Simulation summary

With PBE, we obtain for VW2Si4Ge2 (Cm) a ΔHf of -0.17 eV per atom.
With PBE, we obtain for Co2Ni2GeSi3 (Pm) (remark: doubtful: it includes the strain energy of another functional's geometry) a ΔHf of -0.44 eV per atom.
With vdW-DF-C09, we obtain for Co4Pt2TiNiAl8 (Imm2) a ΔHf of -0.62 eV per atom.
Calculations on Mg6GaAl3O12 (Cm) with MACE-MPA-0 (machine-learned potential) yield a ΔHf of -2.72 eV per atom.